Computed values

| compound | space group | theory | conduction-band effective mass [m0] |
|---|---|---|---|
| Cs<sub>2</sub>Pt(CN)<sub>4</sub>Br<sub>2</sub> | C2/c | r²SCAN | 4.60 |
| Na4CoIr3S8 | R-3m | r²SCAN | 0.76 |
| Na<sub>4</sub>MgSi<sub>2</sub>Se<sub>6</sub> | C2 | r²SCAN | 0.79 |
| InSbF<sub>4</sub> | P2<sub>1</sub>/c | r2SCAN+rVV10 | 1.00 |
| CsCuScCl5 | C2/c | r2SCAN+rVV10 | 1.90 |
| RbTaOI4 | C2, #5 | r2SCAN+rVV10 | 1.60 |
| Ag<sub>6</sub>Mo<sub>10</sub>O<sub>33</sub> | P-1 | r²SCAN | 6.20 |
| SO2Cl2 | Fdd2 | r2SCAN+rVV10 | 1.80 |